## bare TiN(100) surface, reaction InMe3 → C3H8In* + H* (by C-H scission, on the surface's metal atoms; InMe3 = trimethylindium), supercell area 1.16 nm², p_gas = 10 Pa
transition-state theory on optB88-vdW//r²SCAN+rVV10 results
remark: r2SCAN+rVV10 missed its lab check on sticking probabilities; assumes that the H is carried off; with estimated vibrations
base-10 logarithm of the per-site net rate in s⁻¹ at 150 °C, assuming no competing reactions: -7.6
base-10 logarithm of the per-site net rate in s⁻¹ at 250 °C, assuming no competing reactions: -6.2
base-10 logarithm of the per-site net rate in s⁻¹ at 350 °C, assuming no competing reactions: -5.4
base-10 logarithm of the per-site net rate in s⁻¹ at 450 °C, assuming no competing reactions: -4.9

## adsorbed cyclo[C(C(C)2)CCC(CH3)(O)CHCH] on the Ru(10-11) surface
rev-vdW-DF2 results
shortest C-Ru distance (adsorbate C, surface Ru): 1.92 Å
shortest O-Ru distance (adsorbate O, surface Ru): 2.06 Å
longest carbon-carbon bond length in the adsorbate: 1.54 Å
adsorbate C–O bond length: 1.46 Å

## fcc Cu Σ5 (310)[001] symmetric tilt grain boundary with Al segregant, areal solute density 1.24 atoms/nm²
DFT (r2SCAN) results
remark: this method missed its lab check
segregation energy at the most stable site, relative to the most stable site in bulk Cu (negative = bound): -0.19 eV

## surface reaction Ta(NH)Br5* → TaBr5* + NH* on the N termination of ε-phase TaN(10-11)
RPBE//rev-vdW-DF2 results
remark: only an estimate, as no saddle converged; a reactant or product has no intact minimum; further bonds break past the saddle
activation barrier relative to the adsorbed reactant: 0.53 eV

## scandium-doped Hf0.5Zr0.5O2, antipolar orthorhombic phase (Pbca), 6.25% of cation sites doped, 1.56% of oxygen sites vacant as compensation, in-plane cell vectors of the polar phase's (111) plane scaled by -1% biaxial strain, own orientation of lowest energy, one special quasi-random Hf15Zr15Sc2O63 cell
DFT-LDA results
remark: not checked against measurements
pseudocubic lattice parameter, shortest axis: 4.952 Å
middle pseudocubic lattice parameter: 5.017 Å
longest pseudocubic lattice constant: 5.163 Å

## isolated slab with 6 metal-atom layers built from bulk ferroelectric Pca21 ZrO2 in the (001) orientation, polar c axis, 1 O replaced by 2 F apiece on each surface per 27 Å² cell, faces labeled by the as-cut polarization
one-shot HSE06 on r²SCAN+rVV10 orbitals and geometries results
remark: not checked against measurements
bulk energy difference ΔE, parent phase minus monoclinic (P21/c) phase: 62.4 meV per cation

## gaseous Si2H3, name: disilenyl radical
CCSD(T)//ωB97X-D3(BJ) results
remark: not checked against measurements; spin-contaminated
ionisation energy (vertical): 8.50 eV

## (10-10) surface of AlN with one NH2 bonded to each outermost aluminum atom and one H to each outermost nitrogen atom, etch step *Al + *NH2 + HCl(g) → *Al-Cl + NH3(g) (HCl turning NH2 into NH3), 0.93 nm² supercell
HSE06-D3(BJ)//r²SCAN+rVV10 results
calculated pre-reaction bandgap of the thin slab with surface states: 4.91 eV
pre-reaction highest occupied energy level of the slab with respect to vacuum: -5.93 eV
E_LUMO (slab, before reaction, vs. vacuum): -1.01 eV
calculated band gap E_g of the thin slab after reaction (surface states included, any gas-phase product removed): 4.82 eV
vacuum-referenced energy of the slab's highest occupied state after reaction and desorption of any volatile product: -6.29 eV
vacuum-referenced energy of the slab's lowest unoccupied state after reaction and desorption of any volatile product: -1.47 eV